Computed values

crystal & case & theory & remark & desorption energy of the gaseous product [eV] \\
\hline
fluorinated β-Ga2O3(010), with 11.6 F per nm² & ligand transfer F* + SiF3Cl → Cl* + SiF4, which hands Cl to a top Ga atom (originally bonded to 3 F and 2 O), 1.37 nm² cell & HSE06-D3(BJ)//r2SCAN+rVV10 & not checked against measurements; includes a rearrangement after desorption; the ligand ends on another atom; the surface is metastable, as it has a lower form & -0.45 \\
F-terminated α-quartz SiO$_2$(0001) (9.7 F/nm²) & etch step (*O)SiF3 + ClF3(g) → *OClF2 + SiF4(g) (ClF3 breaking the last Si-O back bond; once the site has reacted with 1 HF), supercell cross-section 1.44 nm² & RPBE//r2SCAN+rVV10 & not checked against measurements; a better way to the gas may need less & -0.60 \\
(2×1) dimer reconstruction of silicon (100) bearing one chemisorbed hydrogen atom on each dimer atom & reaction Si-H* + SiH2(NMe2)2 → Si-SiH2(NMe2)* + HNMe2 (ligand exchange on a hydrogen-ended surface), slab area 1.18 nm² per cell & HSE06-D3(BJ)//r2SCAN+rVV10 with a ωB97M-V cluster correction & not checked against measurements; includes a rearrangement after desorption; the by-product is still bonded & -0.22 \\
β-Si3N4(0001) with 6.0 NH2 and 6.0 NH per nm² & etch step (*N)2(*NH)SiF + HF(g) + NH3(g) → (*N)(*NH)SiF2 + *NH + NH3(g) (HF breaking the Si-N back bond (to *N), with NH3 as the proton's relay), 1.50 nm² cell & ωB97M-V//r2SCAN+rVV10 & not checked against measurements; a better way to the gas may need less & 0.23 \\